DFT results

When Pa-3 PtP2(110) on I41/amd ScVO4(101) is calculated with r2SCAN+rVV10 with HSE06 band edges, the valence-band offset (PtP2 minus ScVO4) is 2.64 eV and the conduction-band offset (PtP2 minus ScVO4) is 0.259 eV.
When the cubic ZnS (110)/Bi2O3 (010) interface is calculated with r2SCAN+rVV10 with HSE06 band edges, the valence-band offset (ZnS minus Bi2O3) is 0.165 eV and the conduction-band offset (ZnS minus Bi2O3) is 0.508 eV.
We ran r2SCAN+rVV10 with HSE06 band edges on the HfS2 (0001)/TlCl (110) interface and found that its valence-band offset (HfS2 minus TlCl) is -0.759 eV and its conduction-band offset (HfS2 minus TlCl) is -1.18 eV.
When the K3Bi (0001)/Sr2Ge (100) interface is calculated with r2SCAN+rVV10 with HSE06 band edges, the valence-band offset (K3Bi minus Sr2Ge) is -0.537 eV and the conduction-band offset (K3Bi minus Sr2Ge) is -1.15 eV.
When the RbSmS2 (0001)/Tm2O2S (0001) interface is calculated with r2SCAN+rVV10 with HSE06 band edges (remark: 4f levels left out), the valence-band offset (RbSmS2 minus Tm2O2S) is 2.99 eV and the conduction-band offset (RbSmS2 minus Tm2O2S) is 1.95 eV.
We ran r2SCAN+rVV10 with HSE06 band edges on the CdF2 (110)/ZnO (11-20) interface, lattice match 3 and found that its valence-band offset (CdF2 minus ZnO) is -2.18 eV and its conduction-band offset (CdF2 minus ZnO) is 0.524 eV.
When the ScVO4 (100)/CaSO4 (100) interface is calculated with r2SCAN+rVV10 with HSE06 band edges, the valence-band offset (ScVO4 minus CaSO4) is 0.511 eV and the conduction-band offset (ScVO4 minus CaSO4) is -3.57 eV.
We ran r2SCAN+rVV10 with HSE06 band edges on the t-ZrO2 (001)/BaCu2O2 (001) interface and found that its valence-band offset (ZrO2 minus BaCu2O2) is -4.52 eV and its conduction-band offset (ZrO2 minus BaCu2O2) is -1.41 eV.
When the GaPO4 (10-10)/CdAs2 (110) interface is calculated with r2SCAN+rVV10 with HSE06 band edges, the valence-band offset (GaPO4 minus CdAs2) is -4.63 eV and the conduction-band offset (GaPO4 minus CdAs2) is 1.17 eV.
We ran r2SCAN+rVV10 with HSE06 band edges on the MgAl2O4 (110)/cubic CdS (110) interface and found that its valence-band offset (MgAl2O4 minus CdS) is -1.67 eV and its conduction-band offset (MgAl2O4 minus CdS) is 3.49 eV.
When the ThOS (001)/LaOCl (001) interface is calculated with r2SCAN+rVV10 with HSE06 band edges, the valence-band offset (ThOS minus LaOCl) is 1.36 eV and the conduction-band offset (ThOS minus LaOCl) is -2.40 eV.
We ran r2SCAN+rVV10 with HSE06 band edges on the SiGe (110)/SrNb2O6 (010) interface and found that its valence-band offset (SiGe minus SrNb2O6) is 4.18 eV and its conduction-band offset (SiGe minus SrNb2O6) is 0.682 eV.